{"compound": "divanadium nitride", "space_group": "P-31m", "system": "H_i migration, at the energy maximum along the (001) in-plane migration path, H 3-fold coordinated by V", "method": "DFT-r2SCAN", "shortest H-V distance [Å]": 1.64, "distance of H from the nearest ideal V site [Å]": 1.46, "length of H's hop [Å]": 1.58}
{"compound": "β-gallium sesquioxide", "space_group": "C2/m", "system": "C replacing Ga, Ga(tet) site, q = +1, relaxed off-site C configuration", "method": "DFT-r2SCAN", "on-site force constant of C (softest direction) [eV/Å²]": 19.7, "on-site force constant of C (intermediate direction) [eV/Å²]": 61.4, "on-site force constant of C (stiffest direction) [eV/Å²]": 66.8}
{"compound": "gas-phase dissociation Nb(O)Me2⁻ → NbMe2 + O⁻", "method": "ωB97M-V//ωB97X-D3(BJ)", "remark": "not checked against measurements; a ground state's spin is unsure", "dissociation energy at 0 K [eV]": 7.23}
{"compound": "amorphous form of In2O3", "system": "In atom (with a share of the trapped electrons; neighbours O at 2.09, 2.14, 2.14 and 2.28 Å; nearest metal In at 3.08 Å; 1.81 Å from the defect) at an O vacancy holding one H (charge -1; as H on metal; the missing O was bonded to 3 In; nearest metals In at 1.8 Å, In at 1.9 Å, In at 2.2 Å, In at 3.5 Å and In at 3.5 Å)", "method": "HSE06 ΔSCF on r2SCAN geometries", "remark": "not checked against measurements; a learned potential made the glass; it may ionize in a larger cell; metals trap two of the electrons, and in HSE06 such forms are almost never as stable as charge +1; without the cell's charged background, about 0.2 eV higher per unit of positive charge", "core-level In 3d binding-energy shift (relative to its element's mean in the defect-free film) [eV]": -0.28}
{"compound": "gas-phase reaction Si(OMe)3(StBu) → Si(OMe)3 + StBu", "method": "a collision-limit estimate on ωB97M-V//PBE0-D3(BJ)", "remark": "not checked against measurements", "log10 of an upper bound on the high-pressure rate constant in s⁻¹ (200 °C)": -24.4, "log10 of an upper bound on the high-pressure rate constant in s⁻¹ (300 °C)": -16.6, "log10 of an upper bound on the high-pressure rate constant in s⁻¹ (400 °C)": -11.2}
{"compound": "the reaction Cu(C2H5)* + H* → Cu* + C2H6* on Al-terminated θ-CuAl2(001)", "method": "harmonic transition-state theory on r2SCAN+rVV10//rev-vdW-DF2", "remark": "the same calculation in rev-vdW-DF2 missed its lab check on barriers; the surface itself rearranges", "log10 of the backward rate constant in s⁻¹ (300 °C, per site at unit coverages)": 3.0}
{"compound": "a-Si3N4 with 4.3 NH2/nm² and 4.3 NH/nm²", "system": "etch step (*N)2Si(OH)2 + H2O(g) → (*N)Si(OH)3 + *NH (H2O breaking the Si-N back bond; once the site has reacted with 1 H2O), Si site with initial bond lengths Si-O 1.63, 1.66 Å and Si-N 1.75, 1.79 Å, breaking the 1.75 Å bond, 1.16 nm² cell", "method": "r2SCAN+rVV10", "remark": "one patch of a glass that a learned potential made; one site of one small amorphous model; the surface is metastable, as it has a lower form", "Hirshfeld charge of the reacting N atom (at the transition state) [e]": -0.31, "Hirshfeld charge of the reacting O atom (at the transition state) [e]": -0.22, "Hirshfeld charge of the reacting H atom (at the transition state) [e]": 0.09}
{"compound": "cubic indium monophosphide", "space_group": "F-43m", "system": "P interstitial, charge 0, spin 1/2, about Cs symmetry, nucleus: In with 4 P at 2.52 to 2.57 Å, 4.12 Å from the atom with the most spin", "method": "PBEsol on HSE06 geometries", "remark": "the isotropic part lacks core polarization", "isotropic ¹¹⁵In hyperfine coupling a [MHz]": -39.0, "axial ¹¹⁵In hyperfine coupling b (A∥ = a + 2b) [MHz]": -1.63}
{"compound": "Ru(0001) (clean surface)", "system": "reaction Hf(NMe2)4 → C8H23HfN4* + H* (by C-H scission; Hf(NMe2)4 = tetrakis(dimethylamido)hafnium) at a full inhibitor layer of methanesulfonic acid (bound by MeSO3H → CH3SO3* + ½ H2; 5.7 per nm²), less one molecule per cell,, simulation cell cross-section 1.57 nm²", "method": "r2SCAN+rVV10", "remark": "the inhibitors move aside, over an unknown barrier", "Bader charge of the reacting Ru atom at the transition state [e]": 0.06, "Bader charge of the reacting C atom at the transition state [e]": 0.59, "Bader charge of the reacting H atom at the transition state [e]": -0.15}
{"compound": "bare W(110)", "system": "reaction C5H13O2Si* → C3H7* + C2H6O2Si* at a full inhibitor layer of trimethoxy(propyl)silane (bound by Si(nPr)(OMe)3 → SiC5H13O2* + CH2O* + ½ H2; 2.0 per nm²), 1.48 nm² cell", "method": "RPBE//r2SCAN+rVV10", "remark": "r2SCAN+rVV10 missed its lab check on layers' densities and losses; an unconfirmed saddle", "activation barrier [eV]": 1.34}
{"compound": "dissociative electron ionisation of an isolated CoHF2 molecule into CoHF⁺, atomic fluorine and 2 outgoing electrons", "method": "CCSD(T)//ωB97X-D3(BJ)", "remark": "not checked against measurements; spin-contaminated", "thermochemical threshold energy at 0 K [eV]": 14.19}
{"compound": "charge-compensated Pr-doped tetragonal ZrO2 (P42/nmc) with Pr on 6.25% of cation sites and vacancies on 1.56% of O sites", "system": "relaxed lattice parameters and positions (zero stress), one Zr30Pr2O63 SQS, no configurational averaging", "method": "DFT-PBEsol", "remark": "the same calculation in r2SCAN+rVV10 missed its lab check", "mean static permittivity (at fixed strain)": 51.3, "lowest principal static permittivity (at fixed strain)": 22.2, "middle principal static permittivity (at fixed strain)": 62.4, "highest principal static permittivity (at fixed strain)": 69.2}
{"compound": "bare W(110) surface versus an amorphous Si3N4 surface with 4.3 NH2 per nm² and 4.3 NH per nm²", "system": "initial uptake of HfCl4 after the inhibitor 1,2,4-triazole (100 Pa; a full layer wherever it stays), p_precursor = 10 Pa", "method": "transition-state theory on rev-vdW-DF2//r2SCAN+rVV10 (no better than guessing on published processes)", "remark": "this method missed its lab check on sticking probabilities; first steps on ideal surfaces, not a film's selectivity; one patch of a glass that a learned potential made; the slab has a lower form; this approach missed its lab check on selectivity; uptake on Si3N4 may be too high; uptake on W(110) may be too high", "log10 of the uptake rate on W(110) over that on Si3N4 (150 °C)": 0.0, "log10 of the uptake rate on W(110) over that on Si3N4 (250 °C)": -0.5}
{"compound": "the second intermediate in the aqueous cleavage of the Si-N bond of Si(NHSiH3)F2-NHSiH3 (a cluster model of silicon nitride) by water", "system": "3 further explicit waters, in pure water, associative path; at this point: adduct", "method": "ωB97M-V/SMD//B3LYP-D4", "Si-N Wiberg bond order (bond to the leaving group)": 0.76, "intrinsic atomic orbital charge on the central Si [e]": 1.86, "intrinsic atomic orbital charge on the leaving N [e]": -1.19, "Si-O Wiberg bond order (new bond)": 0.63}
{"compound": "wurtzite AlN alloyed with Mg and Zr at 12.5% and 12.5% of the cation sites, respectively", "system": "relaxed lattice parameters and positions (zero stress), one Al36Mg6Zr6N48 SQS, no configurational averaging", "method": "DFT-r2SCAN", "static permittivity perpendicular to c (at fixed strain)": 9.03, "static permittivity along c (at fixed strain)": 12.74}
{"compound": "Cu", "space_group": "Fm-3m", "system": "cleavage through a sheet of Sn on Cu sites in the (110) plane, 2.77 Sn per nm² or 1 per 4 primitive cells of the plane, neutral cell, cut between atomic planes 1.26 Å apart, with Sn in the crystal before cleaving", "method": "DFT-r2SCAN", "Bader charge of Sn [e]": 0.37, "shortest Sn-Cu distance [Å]": 2.585, "expansion normal to the sheet [Å]": 0.19}
{"compound": "In-O bond breaking by HF(aq) plus H3O⁺(aq) in In2O3 modeled as an In(OH)2(H2O)-OIn(OH)2(H2O) cluster", "system": "alternative to the lowest reaction path found, bond from metal to entering group formed first, 3 extra explicit waters, c(etchant) = 1 mol/L, etchant fragments already together", "method": "PBE0-D3(BJ)/SMD//B3LYP-D4", "remark": "this method missed its lab check; the metal has fewer neighbors than in many solids, so may react far more easily than its film; the metal may hold too few waters; ωB97M-V's barriers on metals are below measured ones; forms with a further bridge, which can be much lower, were left out", "Gibbs energy barrier at 25 °C (largest rise from the reactants or any minimum reached first) [kJ/mol]": 53.5}
{"compound": "C", "space_group": "Fd-3m", "system": "in compression along [110], other stresses relaxed", "method": "DFT-r2SCAN", "remark": "on a coarse k-mesh that may miss the band edges", "band gap (at r2SCAN's highest stress) [eV]": 0.00}
{"compound": "gas-phase dissociative electron attachment e⁻ + ZnEt(OMe) → ZnEt⁻ + OCH3", "method": "r2SCAN-D4//ωB97X-D3(BJ)", "remark": "not checked against measurements", "thermochemical threshold energy at 0 K [eV]": 2.76}
{"compound": "quartz (silicon(IV) oxide)", "space_group": "P3_221", "system": "O interstitial adjacent to P replacing Si, charge-state-specific ground-state geometry", "method": "DD-r2SCAN", "remark": "not checked against measurements", "transition level above valence band (+1/0) [eV]": 4.22, "pressure coefficient of the transition level's height above the valence band (+1/0) [meV/GPa]": 1, "pressure coefficient of the transition level's depth below the conduction band (+1/0) [meV/GPa]": 128}
{"compound": "ZrO2 (polar orthorhombic, Pca2_1) with Y on 6.25% of cation sites and O-site vacancies of which 1.56% of O sites are compensating and 1.56% uncompensated", "system": "zero stress, single Zr30Y2O62 SQS, single domain, axis 1 ∥ long axis, axis 3 ∥ P (fluorite reference)", "method": "DFT-PBEsol", "remark": "not checked against measurements", "elastic constant C44 [GPa]": 74, "elastic constant C55 [GPa]": 71, "elastic constant C66 [GPa]": 100}
{"compound": "amorphous In-Ga-O with In:Ga = 1:5", "system": "Ga atom (bonded to 5 O at 1.89 to 2.05 Å), pristine, quenched model 1", "method": "HSE06 on r2SCAN geometries", "remark": "such values missed their lab check; a learned potential made the glass", "quadrupole coupling C_Q of ⁷¹Ga [MHz]": 15.9}
{"compound": "precursor complex for gas-phase conversion of Si(OCH3)3(CH2CH2CH3) and HOSiH2OSiH2OH into Si(OCH3)2(CH2CH2CH3)(OSiH2OSiH2OH) and CH3OH", "system": "singlet; second reactant: a molecular model of a pair of neighbouring silanols; surface modeled: silica", "method": "PBE0-D3(BJ)//ωB97X-D3(BJ)", "remark": "not checked against measurements", "enthalpy at 298 K relative to the separated reactants [kJ/mol]": -61.3}
{"compound": "Mo(321): cyclo[C(CHCH)CCCHCHCH]* → cyclo[C(CHC)CCCHCHCH]* + H*", "method": "harmonic transition-state theory on optB88-vdW//rev-vdW-DF2", "remark": "the same calculation in rev-vdW-DF2 missed its lab check on barriers", "log10 of the forward rate constant in s⁻¹ (200 °C)": 9.6, "log10 of the forward rate constant in s⁻¹ (300 °C)": 10.3, "log10 of the forward rate constant in s⁻¹ (400 °C)": 10.8, "log10 of the backward rate constant in s⁻¹ (300 °C, per site at unit coverages)": 4.8}
{"compound": "aqueous cleavage of the Ga-O bond of Ga(OH)2(H2O)-OZn(OH)(H2O)2 (a cluster model of an oxide of In, Ga, Zn or Sn, such as IGZO or ITO) by water", "system": "pure-water hydrolysis, 3 explicit water molecules added", "method": "ωB97M-V/C-PCM//B3LYP-D4", "remark": "this method missed its lab check; the change with temperature is unreliable; the metal has fewer neighbors than in many solids, so may react far more easily than its film; the metal may hold too few waters; ωB97M-V's barriers on metals are below measured ones; forms with a further bridge, which can be much lower, were left out", "log10 of the Eyring rate per bond in s⁻¹ (80 °C, in pure water)": 4.9, "log10 of the Eyring rate per bond in s⁻¹ (160 °C, in pure water)": 4.8}
{"compound": "WOI* → WO* + I* on the Si-terminated tetragonal WSi2(112) surface", "method": "harmonic transition-state theory on r2SCAN+rVV10//rev-vdW-DF2", "remark": "the same calculation in rev-vdW-DF2 missed its lab check on barriers; the surface itself rearranges", "log10 of the forward rate constant in s⁻¹ (200 °C)": 5.3, "log10 of the forward rate constant in s⁻¹ (300 °C)": 6.5, "log10 of the forward rate constant in s⁻¹ (400 °C)": 7.4, "log10 of the backward rate constant in s⁻¹ (300 °C, per site at unit coverages)": 8.4}
{"compound": "gaseous GaMe3(OMe2)", "system": "name: (dimethyl ether)trimethylgallium", "method": "ωB97M-V without VV10//ωB97X-D3(BJ)", "remark": "not checked against measurements", "mean static electronic polarizability [Å³]": 15.0}
{"compound": "amorphous Al2O3 on amorphous InGaZn4O7", "system": "Zn atom (bonded to 1 H at 1.70 Å and 3 O at 1.94 to 2.12 Å; bonded to the added H; 0.4 Å into the amorphous InGaZn4O7 from the interface) at an O vacancy with added 2 H (charge +2; 1.2 Å into the amorphous Al2O3 from the interface) in a stack", "method": "HSE06 ΔSCF", "remark": "atoms' shifts narrowly missed their lab check; one small model of the interface; includes a wider rearrangement of the stack", "core-level Zn 2p binding-energy shift (relative to the mean line inside the amorphous InGaZn4O7 without the defect) [eV]": 1.14}
{"compound": "adsorbate-free Ag(111) surface", "system": "ordered monolayer of the phosphonic acid C12H27O3P (R-PO(OH)2 → RPO3H* + ½ H2, R = dodecyl), molecular coverage 4.63 nm⁻², 1 per periodic cell", "method": "optB88-vdW on rev-vdW-DF2 geometries", "remark": "this kind of calculation missed its lab check; such changes were mostly too negative; noisy by about 0.05 eV", "change in work function on coating [eV]": -0.78}
{"compound": "fully oxygen-covered TiN(111), with the O adatoms extending the N sublattice and a third of them carrying H", "system": "N atom (bonded to O, and to 3 Ti of the surface) of intact adsorbed NO, adsorbed at an areal density of 1.08/nm²", "method": "PBEsol ΔSCF on r2SCAN+rVV10 geometries", "remark": "its lab check passed, but had no case like this; an idealized termination; a bond of the surface opens", "core-level N 1s binding energy (from the Fermi level, calibrated to one measured line) [eV]": 397.77, "core-level N 1s binding-energy shift (relative to the substrate's own line) [eV]": 0.34}
{"compound": "Si(100)-(2×1), with one Cl on each dimer atom", "system": "C atom (in C6H10; bonded to 2 C, and to Si of the surface) of reacted 3-hexyne (turned into C6H10Cl (with Cl from the slab, on Si)), coverage 0.85 per nm²", "method": "HSE06 ΔSCF on r2SCAN+rVV10 geometries", "remark": "other products may be lower", "core-level C 1s binding energy (from the vacuum level of the adsorbate-free surface, calibrated to one measured line) [eV]": 289.39}
{"compound": "the reaction Ti(N(CH3)2)(Cp)* → Ti(N(CH3)2)* + (Cp)* on Al-terminated γ-TiAl(110)", "method": "harmonic transition-state theory on rev-vdW-DF2", "remark": "this method missed its lab check on barriers", "log10 of the forward rate constant in s⁻¹ (200 °C)": -7.7, "log10 of the forward rate constant in s⁻¹ (300 °C)": -3.9, "log10 of the forward rate constant in s⁻¹ (400 °C)": -1.3, "log10 of the backward rate constant in s⁻¹ (300 °C, per site at unit coverages)": 8.7}